Calculated properties

crystal  method  length of the reacting Ti–Br bond in the first reactant [Å]  first-reactant Mayer bond order for the Ti–Br bond that undergoes reaction  Hirshfeld stockholder charge of the first reactant's titanium atom [e]  r(H-F) for the reacting bond of reactant 2 [Å]  BO_Mayer(H–F) of the reacting bond in reactant 2
the gas-phase protolysis TiBr3F + HF → TiBr2F2 + HBr  ωB97X-D3(BJ)  2.31  1.20  0.43  0.93  0.97